Task: estimate the r²SCAN result for C$_\text{i}$ in ζ-Ti$_{4}$N$_{3}$.
Answer: change of the cell's net moment with one C atom added 0.00 μB

Q: What does r²SCAN give for C$_\text{i}$ in BaSrO$_{2}$ in R$\bar{3}$m?
A: The change of the cell's net moment with one C atom added is 2 μB.

Q: What does OFR2 give for C$_\text{i}$ in TaPd$_{8}$ in I4/mmm?
A: The change of the cell's net moment with one C atom added is 0.00 μB.

Q: What does r²SCAN give for C$_\text{i}$ in V$_{3}$C$_{2}$ in Cmcm?
A: The change of the cell's net moment with one C atom added is 0.00 μB.

Task: estimate the r²SCAN result for C$_\text{i}$ in low tridymite (SiO$_{2}$) in Cc.
Answer: change of the cell's net moment with one C atom added 0.00 μB

Q: What does r²SCAN give for C$_\text{i}$ in YHfN$_{2}$ in R$\bar{3}$m?
A: The change of the cell's net moment with one C atom added is 0.00 μB.

Q: What does r²SCAN give for C$_\text{i}$ in Ba$_{2}$Hf$_{3}$O$_{8}$ in C2/m?
A: The change of the cell's net moment with one C atom added is 2 μB.